First-principles data

Q: What does rev-vdW-DF2 give for CO adsorbed on Al/Co-terminated CoAl(110) (remark: this method missed its lab check on binding energies)?
A: The ΔG_ads (harmonic approximation, 200 °C, 10 Pa) is -1.13 eV, the ΔG_ads (harmonic approximation, 300 °C, 10 Pa) is -0.90 eV and the ΔG_ads (harmonic approximation, 400 °C, 10 Pa) is -0.67 eV.

Task: estimate the RPBE//rev-vdW-DF2 result for BH₃ adsorbed on the Ru(0001) surface (remark: the same calculation in rev-vdW-DF2 missed its lab check on binding energies).
Answer: ΔG_ads (harmonic approximation, 200 °C, 10 Pa) -1.18 eV, ΔG_ads (harmonic approximation, 300 °C, 10 Pa) -0.93 eV and ΔG_ads (harmonic approximation, 400 °C, 10 Pa) -0.68 eV